First-principles data

compound; symmetry; system; method; result
CoIr2Pd3; R32; on the lattice of CoNi2Pd3; HSE; magnetic moment 1.03 μB per atom
monoclinic Ag2Cr2SnS6; C2, monoclinic; -; GGA-PBEsol; magnetic moment 0.55 μB per atom
orthorhombic CsAgPdSe2; Imm2, orthorhombic; -; TASK; theoretical smallest direct gap 1.205 eV
monoclinic RuPd2NiSi4; Pm, monoclinic; -; MACE-MPA-0 (machine-learned potential); bulk modulus 161 GPa